Relaxed structures from a DFT study of interstitial Si near the interface of Si4O5N2 on Si(001)

They can include metastable forms and reference structures, such as a clean host or a free molecule. Learned potentials proposed many of the starting structures, and made any amorphous part.

A periodic cell (H6N22O54Si155), relaxed in r2SCAN:
237
Lattice="11.5491 0 0 0 11.5491 0 -0.5436 -0.5228 28.8671" pbc="T T T"
O 10.914 7.293 0.162
O 0.396 11.347 0.287
O 3.304 11.321 0.309
Si 10.302 11.415 0.489
Si 2.198 3.555 0.645
Si 9.297 3.841 0.558
O 5.141 6.02 0.574
Si 4.568 7.532 0.638
Si 4.945 11.249 0.615
Si 5.198 3.278 0.817
Si 9.467 7.446 1
Si 2.27 7.588 0.997
Si 1.847 11.348 1.106
Si 9.559 1.785 1.796
O 5.545 8.064 1.83
Si 9.55 9.579 1.95
Si 5.468 5.234 2.019
Si 1.793 5.525 2.001
Si 5.483 1.451 2.124
Si 1.838 1.822 2.218
Si 9.376 5.511 2.215
Si 5.53 9.657 2.274
Si 1.817 9.42 2.364
Si 7.58 1.715 3.244
Si 11.353 1.853 3.393
Si 7.382 5.603 3.391
Si 11.406 5.555 3.4
Si 7.612 9.648 3.374
Si 3.646 5.555 3.489
Si 11.338 9.451 3.498
Si 3.694 1.719 3.619
Si 3.685 9.561 3.727
Si 7.483 3.648 4.703
Si 7.492 7.601 4.68
Si 7.577 -0.07 4.801
Si 11.38 3.703 4.83
Si 11.356 7.488 4.786
Si 11.361 11.444 4.766
Si 3.693 3.682 4.9
Si 3.694 7.506 4.859
Si 3.637 11.442 5.041
Si 9.407 3.706 6.109
Si 9.404 7.516 6.098
Si 9.472 -0.113 6.17
Si 1.738 3.681 6.219
Si 5.639 3.671 6.198
Si 1.729 7.523 6.168
Si 5.64 7.544 6.165
Si 1.662 11.43 6.241
Si 5.654 11.422 6.209
Si 9.449 1.81 7.514
Si 5.638 5.62 7.54
Si 9.41 5.615 7.502
Si 1.702 9.464 7.513
Si 5.618 9.47 7.527
Si 9.442 9.457 7.466
Si 1.714 1.781 7.594
Si 5.622 1.767 7.576
Si 1.741 5.621 7.565
Si 3.647 9.477 8.838
Si 3.672 1.782 8.901
Si 7.55 1.782 8.9
Si 11.339 1.798 8.916
Si 3.69 5.643 8.911
Si 7.534 5.621 8.921
Si 11.336 5.616 8.892
Si 7.548 9.461 8.871
Si 11.34 9.459 8.869
Si 3.658 -0.185 10.232
Si 7.606 -0.159 10.229
Si 11.292 -0.159 10.228
Si 11.342 7.562 10.243
Si -0.182 3.695 10.281
Si 3.681 3.69 10.261
Si 7.522 3.683 10.264
Si 3.648 7.609 10.261
Si 7.534 7.564 10.259
Si 5.701 -0.092 11.613
Si 9.434 3.645 11.611
Si 1.762 3.663 11.629
Si 5.6 3.692 11.624
Si 1.706 7.508 11.616
Si 5.587 7.633 11.585
Si 9.45 7.599 11.625
Si 9.455 -0.155 11.685
Si 1.626 -0.095 11.654
Si 3.665 10.557 12.511
Si 9.473 5.611 12.846
Si 5.532 5.691 12.851
Si 5.593 1.775 13.018
Si 1.743 5.575 12.967
Si 1.713 9.38 13.032
Si 1.708 1.782 13.062
Si 9.443 1.765 13.054
Si 5.688 9.467 13.085
Si 9.435 9.489 13.075
Si 7.509 5.773 14.049
Si -0.223 5.43 14.258
Si 3.686 5.66 14.315
Si 7.494 1.736 14.398
Si 3.67 1.765 14.409
Si -0.193 9.416 14.439
Si -0.2 1.72 14.455
Si 7.586 9.634 14.569
Si 3.713 9.444 14.665
Si 7.331 3.864 15.306
Si -0.134 7.349 15.544
Si 7.528 7.537 15.605
Si 3.606 3.781 15.743
Si -0.187 -0.227 15.825
Si 3.741 -0.085 15.88
Si -0.275 3.613 15.857
Si 3.729 7.418 15.931
Si 7.632 0.003 16.084
Si 9.063 3.86 16.775
Si 5.615 4.428 16.811
Si 9.482 7.075 16.792
Si 5.793 6.775 16.973
Si 1.663 6.858 16.958
Si 1.738 0.189 17.054
H 1.693 1.687 17.054
Si 1.702 4.358 17.077
Si 5.591 -0.032 17.35
N 9.284 5.426 17.438
Si 9.686 -0.031 17.495
O 8.303 2.765 17.812
O 1.362 7.839 18.25
O 5.379 10.116 18.243
O 6.032 3.951 18.364
N 9.77 7.637 18.427
N 5.664 1.345 18.471
O 6.288 6.963 18.529
O 9.473 10.242 18.479
O 10.248 1.124 18.55
Si 6.903 2.607 18.642
O 1.986 3.701 18.565
Si 9.704 6.01 18.967
Si 1.846 -0.053 19.386
Si 9.384 8.939 19.434
O 11.14 5.448 19.471
N 3.562 -0.105 19.639
O 3.415 8.667 19.574
Si 4.43 9.938 19.576
Si 1.806 8.373 19.705
Si 4.544 1.318 19.822
Si 7.14 7.059 19.907
N 1.048 1.487 19.978
Si 1.927 3.038 20.048
N 7.797 8.666 20.028
Si 10.87 1.325 20.055
O 7.401 2.336 20.149
N 8.488 5.922 20.141
N 1.185 9.989 20.072
N 3.488 2.526 20.592
O 1.36 7.102 20.7
O 7.554 -0.298 20.82
Si 0.449 5.701 20.832
O 10.369 9.025 20.776
O 5.409 9.699 20.84
O 10.601 -0.005 20.926
O 10.144 2.507 20.903
O 1.329 4.295 20.988
H 6.147 6.833 20.956
Si 7.016 9.745 21.086
Si -0.106 10.194 21.195
Si 7.048 1.186 21.263
N 5.367 1.155 21.378
Si 9.015 5.642 21.747
N 10.75 5.864 22.04
H 2.895 0.531 22.107
Si 3.877 1.618 22.097
O 8.621 4.155 22.242
Si 9.255 2.673 22.274
O 8.006 1.645 22.481
O 8.103 6.695 22.571
O 7.326 9.274 22.619
O 0.537 10.374 22.683
Si 7.233 7.818 23.328
O 5.645 7.43 23.368
O 10.194 2.451 23.56
O 3.941 2.06 23.665
H 1.247 4.714 23.746
Si 10.963 6.161 23.727
O 10.804 7.747 24.073
Si 1.011 10.893 24.173
H 7.078 4.38 24.334
N 0.865 5.461 24.312
O 3.228 8.093 24.335
O 2.521 -0.07 24.376
O 9.65 5.534 24.467
O 0.064 0.561 24.641
Si 4.708 7.515 24.686
Si 3.581 1.041 24.925
Si 10.493 1.675 24.942
N 7.838 7.75 24.929
N 0.879 9.487 25.133
N 7.11 4.953 25.167
Si 8.385 6.086 25.322
Si 10.906 8.758 25.344
O 4.919 0.275 25.42
O 4.6 6.029 25.37
O 9.791 9.921 25.422
Si 2.199 8.505 25.543
O 9.209 0.93 25.592
N 5.38 8.623 25.818
O 11.001 2.797 25.976
Si 1.352 5.551 25.966
Si 7.06 8.834 26.038
N 7.274 10.556 26.018
O 3.026 1.946 26.146
Si 5.732 5.145 26.163
O 1.812 7.08 26.216
Si 8.902 11.022 26.232
O 2.479 4.47 26.392
Si 5.937 -0.078 26.651
O 10.878 7.919 26.722
O 2.961 9.384 26.652
N 5.097 3.672 26.787
N 8.869 6.156 26.947
Si 3.403 3.287 27.013
N 0.008 5.261 27.01
Si 4.456 9.106 27.168
O 6.498 1.3 27.297
Si -0.392 3.621 27.348
O 6.292 6.036 27.412
Si 10.459 6.514 27.426
O 7.451 8.384 27.556
O 9.228 11.016 27.824
Si 6.081 2.754 27.92
Si 7.623 6.797 27.948
N 5.103 10.542 27.876
O 0.726 2.828 28.191
O 4.379 7.89 28.212
O 9.894 3.599 28.321
O 7.434 3.452 28.464
H 1.205 7.316 28.512
N 3.193 2.985 28.726

A periodic cell (H6N22O54Si155), relaxed in r2SCAN:
237
Lattice="11.5491 0 0 0 11.5491 0 -0.5436 -0.5228 28.8671" pbc="T T T"
O 10.906 7.278 0.164
O 0.393 11.315 0.29
O 3.304 11.289 0.318
Si 10.298 11.39 0.487
Si 2.196 3.535 0.649
Si 9.293 3.825 0.564
O 5.152 6.001 0.586
Si 4.571 7.511 0.646
Si 4.947 11.229 0.622
Si 5.199 3.264 0.818
Si 9.46 7.424 1.002
Si 2.271 7.558 1.01
Si 1.844 11.318 1.109
Si 9.553 1.759 1.786
O 5.555 8.047 1.831
Si 5.47 5.212 2.032
Si 1.789 5.497 2.019
Si 9.545 9.554 1.954
Si 5.485 1.433 2.12
Si 1.834 1.793 2.217
Si 9.37 5.491 2.226
Si 5.533 9.637 2.282
Si 1.814 9.392 2.373
Si 7.584 1.684 3.244
Si 11.341 1.815 3.382
Si 11.396 5.522 3.421
Si 7.384 5.573 3.416
Si 7.613 9.621 3.386
Si 3.646 5.528 3.499
Si 11.331 9.419 3.503
Si 3.697 1.687 3.613
Si 3.686 9.534 3.732
Si 7.495 3.604 4.716
Si 7.495 7.578 4.701
Si 11.367 3.647 4.829
Si 11.346 7.464 4.803
Si 11.347 11.413 4.767
Si 7.58 11.454 4.81
Si 3.696 3.644 4.898
Si 3.694 7.48 4.867
Si 3.641 11.416 5.043
Si 9.412 3.646 6.142
Si 9.401 7.496 6.134
Si 1.731 3.618 6.199
Si 5.644 3.618 6.195
Si 1.727 7.497 6.173
Si 5.637 7.52 6.178
Si 1.655 11.408 6.226
Si 5.66 11.389 6.217
Si 9.467 11.401 6.192
Si 1.719 5.559 7.519
Si 5.65 5.573 7.519
Si 9.425 5.573 7.51
Si 9.432 9.437 7.52
Si 1.696 9.455 7.502
Si 1.715 1.736 7.606
Si 5.622 1.726 7.595
Si 9.45 1.752 7.57
Si 5.617 9.442 7.551
Si 3.674 5.52 8.827
Si 3.633 9.473 8.835
Si 3.672 1.69 8.919
Si 7.532 1.709 8.948
Si 7.538 5.542 8.91
Si 11.355 5.588 8.898
Si 7.522 9.447 8.937
Si 11.361 9.466 8.89
Si 11.359 1.752 8.961
Si 3.542 7.497 10.059
Si 3.657 3.622 10.245
Si 7.692 7.481 10.217
Si -0.128 7.554 10.223
Si -0.173 -0.186 10.314
Si 7.532 3.636 10.28
Si -0.18 3.676 10.294
Si 3.659 11.324 10.3
Si 7.529 11.348 10.343
Si 1.759 3.647 11.649
Si 5.582 3.62 11.591
Si 9.44 3.646 11.636
Si 1.733 7.54 11.628
Si 9.582 7.606 11.592
Si 1.76 -0.186 11.698
Si 9.464 -0.167 11.698
Si 5.572 11.321 11.682
Si 4.326 7.61 12.177
Si 6.735 7.543 12.315
Si 5.35 5.599 12.842
Si 9.54 5.636 12.838
Si 5.559 1.718 13.044
Si 1.746 5.584 12.972
Si 1.743 1.745 13.073
Si 9.443 1.761 13.067
Si 1.81 9.444 13.075
Si 9.455 9.482 13.083
Si 5.643 9.519 13.235
Si 7.557 5.992 13.993
Si -0.201 5.437 14.27
Si 7.484 1.784 14.401
Si 3.628 5.684 14.386
Si -0.141 9.434 14.405
Si -0.188 1.708 14.457
Si 3.664 1.816 14.465
Si 3.689 9.49 14.575
Si 7.607 9.734 14.604
Si 7.292 3.978 15.2
Si -0.118 7.378 15.531
Si 7.544 7.655 15.674
Si -0.194 -0.232 15.835
Si -0.28 3.621 15.841
Si 3.586 3.797 15.801
Si 3.714 -0.074 15.872
Si 3.722 7.511 15.919
Si 7.65 0.075 16.121
Si 9.044 3.926 16.7
Si 5.608 4.494 16.785
Si 9.502 7.127 16.797
Si 5.774 6.845 16.971
Si 1.673 6.892 16.957
Si 1.722 0.213 17.063
H 1.668 1.71 17.073
Si 1.679 4.376 17.101
Si 5.578 -0.001 17.332
N 9.289 5.466 17.415
Si 9.678 0.003 17.515
O 8.27 2.807 17.701
O 5.376 10.15 18.238
O 6.055 4 18.326
O 1.359 7.866 18.251
N 5.633 1.395 18.434
N 9.796 7.658 18.441
O 6.257 6.984 18.538
O 9.477 10.266 18.492
O 10.238 1.164 18.565
Si 6.899 2.635 18.583
O 1.951 3.73 18.592
Si 9.707 6.024 18.957
Si 1.841 -0.03 19.393
Si 9.387 8.958 19.441
O 11.136 5.452 19.47
N 3.56 -0.075 19.633
O 3.41 8.698 19.572
Si 4.427 9.968 19.571
Si 1.802 8.397 19.707
Si 4.535 1.357 19.802
Si 7.133 7.073 19.903
N 1.047 1.505 19.995
N 7.795 8.676 20.023
Si 10.87 1.35 20.066
O 7.439 2.326 20.072
Si 1.916 3.057 20.07
N 8.484 5.934 20.128
N 1.181 10.011 20.081
N 3.482 2.551 20.598
O 1.354 7.12 20.696
O 7.56 -0.29 20.802
Si 0.444 5.719 20.831
O 10.361 9.048 20.79
O 5.407 9.723 20.834
O 10.596 0.019 20.935
O 10.159 2.539 20.915
O 1.324 4.316 21.012
H 6.148 6.843 20.96
Si 7.014 9.758 21.079
Si 7.064 1.206 21.212
Si -0.113 10.216 21.202
N 5.385 1.198 21.34
Si 9.011 5.66 21.736
N 10.744 5.882 22.036
H 2.937 0.523 22.102
Si 3.899 1.628 22.089
O 8.615 4.175 22.238
Si 9.255 2.696 22.274
O 8.002 1.67 22.442
O 8.101 6.712 22.562
O 7.318 9.287 22.614
O 0.528 10.387 22.691
Si 7.229 7.83 23.324
O 5.641 7.437 23.367
O 10.171 2.46 23.574
O 3.963 2.056 23.663
H 1.251 4.723 23.735
Si 10.959 6.163 23.724
O 10.805 7.747 24.08
Si 1.003 10.901 24.179
H 7.072 4.385 24.325
N 0.858 5.457 24.311
O 3.223 8.091 24.335
O 2.512 -0.059 24.371
O 9.645 5.536 24.462
O 0.054 0.568 24.649
Si 4.704 7.51 24.685
Si 3.583 1.041 24.921
Si 10.477 1.677 24.95
N 7.833 7.75 24.926
N 0.876 9.492 25.138
N 7.106 4.95 25.162
Si 8.38 6.085 25.317
Si 10.904 8.759 25.349
O 4.91 0.263 25.426
O 4.596 6.021 25.363
O 9.786 9.919 25.419
Si 2.194 8.504 25.543
O 9.195 0.924 25.597
N 5.374 8.61 25.825
O 10.98 2.795 25.988
Si 1.347 5.548 25.965
Si 7.054 8.825 26.042
N 7.267 10.546 26.022
O 3.024 1.949 26.138
Si 5.728 5.139 26.158
O 1.804 7.079 26.213
Si 8.894 11.014 26.232
O 2.476 4.471 26.399
Si 5.928 -0.09 26.656
O 10.871 7.921 26.728
O 2.958 9.378 26.655
N 5.095 3.667 26.788
N 8.865 6.152 26.943
Si 3.401 3.285 27.014
N 0.003 5.259 27.01
Si 4.45 9.09 27.174
O 6.488 1.289 27.299
Si -0.396 3.621 27.356
O 6.286 6.028 27.41
Si 10.453 6.511 27.425
O 7.447 8.374 27.561
O 9.227 10.998 27.823
Si 6.079 2.746 27.919
Si 7.619 6.785 27.948
N 5.101 10.524 27.883
O 0.726 2.825 28.191
O 4.364 7.873 28.218
O 9.9 3.607 28.343
O 7.438 3.438 28.458
H 1.208 7.28 28.523
N 3.192 2.974 28.728

A periodic cell (H6N22O54Si155), relaxed in r2SCAN:
237
Lattice="11.5491 0 0 0 11.5491 0 -0.5436 -0.5228 28.8671" pbc="T T T"
O 10.931 7.33 0.156
O 0.408 11.383 0.283
O 3.312 11.357 0.307
Si 10.314 11.443 0.487
Si 2.204 3.584 0.646
Si 9.308 3.868 0.55
O 5.128 6.052 0.561
Si 4.566 7.567 0.633
Si 4.953 11.28 0.61
Si 5.205 3.304 0.816
Si 9.485 7.485 0.994
Si 2.269 7.63 0.993
Si 1.855 11.385 1.106
Si 9.57 1.817 1.787
O 5.55 8.096 1.822
Si 9.562 9.614 1.948
Si 5.471 5.271 2.004
Si 1.796 5.564 1.993
Si 5.493 1.481 2.124
Si 1.843 1.858 2.223
Si 9.393 5.551 2.197
Si 5.537 9.688 2.267
Si 1.822 9.459 2.365
Si 7.595 1.761 3.233
Si 11.354 1.893 3.393
Si 11.409 5.6 3.399
Si 7.395 5.662 3.355
Si 7.621 9.689 3.363
Si 3.651 5.599 3.475
Si 11.343 9.493 3.502
Si 3.702 1.759 3.617
Si 3.693 9.601 3.723
Si 7.502 3.72 4.661
Si 7.499 7.643 4.671
Si 11.363 -0.064 4.769
Si 7.591 -0.026 4.785
Si 11.372 3.747 4.825
Si 11.356 7.534 4.794
Si 3.698 3.732 4.886
Si 3.698 7.545 4.852
Si 3.645 -0.067 5.035
Si 5.669 3.76 6.143
Si 9.395 3.761 6.107
Si 9.4 7.56 6.109
Si 1.669 -0.072 6.236
Si 5.672 -0.069 6.184
Si 9.474 -0.073 6.174
Si 1.735 3.736 6.198
Si 1.736 7.569 6.167
Si 5.646 7.595 6.153
Si 5.679 1.864 7.494
Si 9.423 1.86 7.504
Si 5.636 5.678 7.534
Si 9.407 5.663 7.522
Si 1.715 9.512 7.512
Si 5.633 9.529 7.502
Si 9.434 9.499 7.484
Si 1.719 1.842 7.569
Si 1.735 5.666 7.562
Si 3.741 1.942 8.771
Si 3.671 9.59 8.821
Si 7.531 1.798 8.915
Si 11.322 1.859 8.873
Si 3.677 5.724 8.905
Si 7.519 5.655 8.931
Si 11.345 5.662 8.916
Si 7.531 9.511 8.893
Si 11.35 9.493 8.868
Si 3.708 0.045 10.094
Si 11.265 -0.094 10.162
Si 3.683 3.759 10.237
Si 7.498 -0.133 10.296
Si -0.183 3.721 10.285
Si 7.511 3.707 10.266
Si 7.504 7.598 10.269
Si 11.335 7.612 10.281
Si 3.636 7.727 10.285
Si 1.709 0.093 11.317
Si 5.521 -0.137 11.632
Si 1.773 3.638 11.626
Si 5.585 3.699 11.622
Si 9.427 3.651 11.609
Si 9.425 7.607 11.63
Si 5.567 7.665 11.618
Si 9.437 -0.147 11.658
Si 1.68 7.457 11.694
Si 2.893 9.729 11.813
Si 9.469 5.611 12.848
Si 5.53 5.694 12.859
Si 1.734 1.716 13.027
Si 5.556 1.758 13.005
Si 9.433 1.753 13.04
Si 1.769 5.518 13.015
Si 5.522 9.525 13.109
Si 9.399 9.496 13.06
Si 1.775 9.01 13.61
Si 7.507 5.75 14.059
Si -0.23 5.418 14.264
Si -0.195 1.678 14.421
Si 3.663 1.743 14.421
Si 7.476 1.685 14.373
Si 3.712 5.64 14.358
Si 11.243 9.393 14.513
Si 7.509 9.598 14.52
Si 3.784 9.302 14.755
Si 7.335 3.813 15.282
Si -0.166 7.312 15.583
Si 7.511 7.512 15.614
Si -0.212 -0.231 15.844
Si -0.272 3.576 15.834
Si 3.612 3.741 15.757
Si 3.719 -0.15 15.854
Si 3.791 7.358 16.035
Si 7.611 -0.056 16.063
Si 9.059 3.804 16.764
Si 5.639 4.359 16.812
Si 9.455 7.009 16.811
Si 5.822 6.688 17.015
Si 1.668 6.83 16.97
Si 1.732 0.139 17.053
H 1.718 1.638 17.061
Si 1.695 4.322 17.075
Si 5.577 -0.089 17.331
Si 9.661 -0.064 17.508
N 9.255 5.36 17.461
O 8.3 2.684 17.775
O 5.36 10.061 18.228
O 1.346 7.8 18.265
O 6.047 3.879 18.364
N 9.755 7.577 18.442
N 5.66 1.283 18.457
O 9.477 10.189 18.474
O 10.228 1.085 18.567
Si 6.912 2.532 18.625
O 1.964 3.66 18.562
O 6.313 6.879 18.565
Si 9.694 5.951 18.985
Si 1.84 -0.093 19.389
Si 9.384 8.893 19.439
O 11.136 5.399 19.482
N 3.558 -0.146 19.635
O 3.407 8.625 19.582
Si 4.424 9.895 19.571
Si 1.798 8.335 19.717
Si 4.543 1.274 19.812
Si 7.151 7.012 19.942
N 1.041 1.446 19.98
Si 1.921 2.997 20.046
N 7.798 8.624 20.037
Si 10.862 1.291 20.064
O 7.422 2.275 20.129
N 1.181 9.953 20.081
N 8.492 5.877 20.172
N 3.487 2.488 20.576
O 1.357 7.061 20.711
O 7.557 -0.337 20.813
Si 0.447 5.66 20.84
O 10.371 8.989 20.781
O 5.41 9.666 20.832
O 10.589 -0.039 20.933
O 10.145 2.481 20.909
O 1.33 4.254 20.992
H 6.154 6.803 20.991
Si 7.015 9.711 21.083
Si -0.111 10.165 21.203
Si 7.055 1.147 21.257
N 5.373 1.128 21.366
Si 9.021 5.61 21.774
H 2.908 0.503 22.108
Si 3.884 1.595 22.087
N 10.755 5.833 22.053
Si 9.255 2.645 22.28
O 8.616 4.125 22.267
O 8.009 1.611 22.477
O 8.112 6.674 22.591
O 7.329 9.256 22.619
O 0.542 10.369 22.685
Si 7.239 7.805 23.335
O 5.651 7.421 23.375
O 3.946 2.057 23.65
O 10.201 2.436 23.56
Si 10.973 6.163 23.732
H 1.259 4.724 23.758
O 10.809 7.753 24.057
Si 1.022 10.895 24.171
H 7.088 4.383 24.35
N 0.88 5.477 24.318
O 3.234 8.102 24.336
O 2.531 -0.067 24.377
O 9.664 5.54 24.484
O 0.079 0.563 24.645
Si 4.713 7.524 24.691
Si 3.59 1.05 24.92
Si 10.51 1.678 24.948
N 7.846 7.755 24.935
N 0.886 9.49 25.129
N 7.117 4.964 25.176
Si 8.394 6.093 25.332
Si 10.91 8.765 25.329
O 4.933 0.292 25.414
O 4.605 6.044 25.384
O 9.797 9.93 25.411
Si 2.207 8.516 25.545
O 9.226 0.941 25.604
N 5.386 8.642 25.812
O 11.025 2.81 25.966
Si 1.364 5.567 25.972
Si 7.067 8.849 26.034
N 7.284 10.571 26.013
O 3.038 1.96 26.138
Si 5.74 5.161 26.172
O 1.828 7.093 26.227
Si 8.913 11.03 26.23
O 2.487 4.482 26.393
Si 5.95 -0.058 26.646
O 2.968 9.409 26.645
O 10.883 7.926 26.705
N 5.105 3.686 26.788
Si 3.412 3.3 27.012
N 0.018 5.276 27.013
N 8.876 6.168 26.957
Si 4.463 9.132 27.161
O 6.512 1.319 27.294
Si -0.382 3.635 27.341
O 6.301 6.054 27.42
Si 10.468 6.529 27.424
O 7.457 8.404 27.554
O 9.237 11.018 27.822
Si 6.089 2.77 27.921
N 5.111 10.567 27.871
Si 7.631 6.819 27.952
O 0.73 2.845 28.195
O 4.384 7.918 28.206
O 9.893 3.609 28.297
O 7.436 3.477 28.468
H 1.207 7.368 28.508
N 3.198 3.003 28.725

A periodic cell (H6N22O54Si155, charge +1, net moment 1 μB), relaxed in r2SCAN:
237
Lattice="11.5491 0 0 0 11.5491 0 -0.5436 -0.5228 28.8671" pbc="T T T"
O 10.914 7.294 0.161
O 0.398 11.341 0.291
O 3.307 11.317 0.318
Si 10.304 11.411 0.482
Si 2.198 3.554 0.645
Si 9.298 3.842 0.561
O 5.149 6.021 0.583
Si 4.573 7.532 0.643
Si 4.95 11.247 0.613
Si 5.199 3.279 0.817
Si 9.467 7.447 0.993
Si 2.272 7.585 0.997
Si 1.848 11.344 1.107
Si 9.56 1.778 1.791
O 5.544 8.062 1.843
Si 9.552 9.577 1.948
Si 5.471 5.233 2.025
Si 1.79 5.525 2.006
Si 5.486 1.449 2.123
Si 1.837 1.819 2.218
Si 9.375 5.518 2.216
Si 5.533 9.657 2.276
Si 1.817 9.415 2.366
Si 7.586 1.707 3.241
Si 11.35 1.843 3.389
Si 7.388 5.605 3.401
Si 11.4 5.56 3.408
Si 7.617 9.646 3.375
Si 3.645 5.558 3.489
Si 11.337 9.448 3.5
Si 3.696 1.714 3.614
Si 3.686 9.561 3.728
Si 7.504 3.64 4.697
Si 7.498 7.607 4.692
Si 7.584 -0.074 4.804
Si 11.361 3.694 4.819
Si 11.352 7.495 4.801
Si 11.363 11.436 4.773
Si 3.695 3.679 4.891
Si 3.694 7.508 4.861
Si 3.638 11.441 5.041
Si 9.409 3.693 6.136
Si 9.405 7.526 6.125
Si 9.476 -0.112 6.18
Si 1.724 3.67 6.184
Si 5.655 3.664 6.169
Si 1.734 7.527 6.176
Si 5.636 7.55 6.169
Si 1.668 11.42 6.247
Si 5.656 11.417 6.206
Si 1.705 5.601 7.534
Si 5.668 5.606 7.513
Si 9.414 5.617 7.518
Si 1.691 9.462 7.544
Si 5.634 9.474 7.544
Si 9.446 9.473 7.494
Si 1.689 1.786 7.576
Si 5.651 1.772 7.556
Si 9.451 1.792 7.55
Si 3.677 1.846 8.821
Si 3.685 5.52 8.809
Si 7.54 1.767 8.933
Si 11.351 1.783 8.949
Si 7.535 5.613 8.934
Si 11.339 5.618 8.914
Si 3.668 9.488 8.868
Si 7.546 9.487 8.901
Si 11.342 9.481 8.91
Si 3.6 -0.018 10.233
Si 3.604 7.424 10.189
Si 7.566 7.573 10.25
Si 7.546 -0.159 10.3
Si 11.348 -0.154 10.302
Si -0.187 3.693 10.292
Si 3.675 3.671 10.276
Si 7.521 3.679 10.278
Si 11.352 7.573 10.261
Si 4.072 9.477 11.395
Si 5.605 -0.131 11.649
Si 9.431 3.646 11.625
Si 1.754 3.655 11.638
Si 5.597 3.678 11.629
Si 1.713 7.514 11.65
Si 5.631 7.621 11.579
Si 9.461 7.606 11.645
Si 1.72 -0.13 11.691
Si 9.451 -0.15 11.699
Si 9.473 5.613 12.853
Si 5.514 5.679 12.873
Si 1.734 5.568 12.984
Si 1.852 9.459 13.049
Si 1.728 1.774 13.083
Si 5.554 1.772 13.054
Si 9.441 1.767 13.068
Si 9.475 9.498 13.089
Si 5.691 9.522 13.244
Si 7.508 5.786 14.05
Si -0.232 5.434 14.274
Si 3.671 5.683 14.331
Si 7.487 1.733 14.403
Si -0.124 9.423 14.407
Si -0.196 1.709 14.466
Si 3.657 1.817 14.461
Si 3.716 9.465 14.594
Si 7.649 9.648 14.607
Si 7.321 3.871 15.302
Si -0.127 7.368 15.538
Si 7.527 7.542 15.614
Si -0.182 -0.242 15.825
Si 3.6 3.816 15.768
Si 3.728 -0.083 15.857
Si -0.273 3.612 15.86
Si 3.722 7.47 15.913
Si 7.64 0.018 16.104
Si 9.062 3.862 16.77
Si 5.617 4.448 16.819
Si 9.49 7.082 16.793
Si 5.776 6.801 16.974
Si 1.665 6.879 16.957
Si 1.734 0.187 17.057
H 1.704 1.685 17.057
Si 1.691 4.373 17.094
Si 5.583 -0.034 17.342
N 9.29 5.429 17.427
Si 9.696 -0.03 17.504
O 8.295 2.763 17.793
O 1.355 7.854 18.246
O 5.365 10.112 18.223
O 6.037 3.959 18.362
N 9.771 7.637 18.425
O 10.255 1.13 18.547
N 5.65 1.35 18.452
O 6.282 6.975 18.524
O 9.475 10.239 18.476
Si 6.899 2.605 18.633
O 1.982 3.704 18.568
Si 9.703 6.009 18.965
Si 1.845 -0.052 19.393
Si 9.385 8.939 19.438
O 11.139 5.446 19.465
N 3.562 -0.104 19.629
O 3.411 8.667 19.566
Si 4.427 9.937 19.569
Si 1.803 8.377 19.707
Si 4.54 1.321 19.819
Si 7.137 7.06 19.907
N 1.049 1.487 19.978
N 7.797 8.665 20.024
Si 10.871 1.328 20.059
O 7.404 2.324 20.132
Si 1.926 3.038 20.054
N 8.484 5.92 20.134
N 1.185 9.992 20.076
N 3.488 2.527 20.59
O 1.357 7.102 20.692
O 7.556 -0.301 20.812
Si 0.445 5.701 20.831
O 10.37 9.025 20.776
O 5.411 9.7 20.827
O 10.597 -0.005 20.921
O 10.145 2.51 20.903
O 1.326 4.296 20.988
H 6.139 6.831 20.95
Si 7.016 9.745 21.084
Si -0.108 10.196 21.2
Si 7.051 1.183 21.257
N 5.37 1.157 21.367
Si 9.012 5.643 21.744
N 10.746 5.867 22.035
H 2.903 0.527 22.104
Si 3.882 1.617 22.097
O 8.617 4.156 22.237
Si 9.255 2.676 22.276
O 8.006 1.647 22.473
O 8.098 6.7 22.561
O 7.321 9.275 22.616
O 0.534 10.38 22.685
Si 7.23 7.819 23.327
O 5.642 7.431 23.367
O 10.19 2.454 23.562
O 3.947 2.058 23.664
Si 10.962 6.162 23.724
H 1.233 4.702 23.752
O 10.805 7.747 24.07
Si 1.01 10.897 24.176
H 7.075 4.379 24.335
N 0.863 5.461 24.31
O 3.226 8.096 24.335
O 2.52 -0.067 24.376
O 9.646 5.535 24.461
O 0.063 0.565 24.643
Si 4.705 7.514 24.685
Si 3.582 1.041 24.926
Si 10.49 1.677 24.944
N 7.837 7.749 24.927
N 0.879 9.489 25.134
N 7.108 4.952 25.167
Si 8.383 6.084 25.32
Si 10.906 8.759 25.341
O 4.919 0.275 25.423
O 4.597 6.029 25.37
O 9.789 9.921 25.417
Si 2.197 8.506 25.544
O 9.206 0.93 25.593
N 5.379 8.621 25.819
O 10.994 2.799 25.98
Si 1.351 5.552 25.965
Si 7.06 8.834 26.036
N 7.274 10.555 26.019
O 3.027 1.948 26.146
Si 5.73 5.146 26.161
O 1.81 7.08 26.216
Si 8.901 11.021 26.227
O 2.478 4.472 26.397
Si 5.938 -0.078 26.651
O 10.874 7.921 26.72
O 2.96 9.381 26.658
N 5.097 3.673 26.79
N 8.868 6.153 26.946
Si 3.403 3.289 27.012
N 0.008 5.262 27.012
Si 4.456 9.104 27.168
O 6.499 1.299 27.302
Si -0.394 3.624 27.349
O 6.289 6.035 27.414
Si 10.457 6.515 27.422
O 7.452 8.384 27.556
O 9.23 11.011 27.821
Si 6.083 2.754 27.918
Si 7.621 6.796 27.943
N 5.104 10.541 27.878
O 0.724 2.83 28.195
O 4.383 7.896 28.224
O 9.898 3.605 28.332
O 7.433 3.452 28.472
H 1.205 7.315 28.513
N 3.193 2.987 28.73
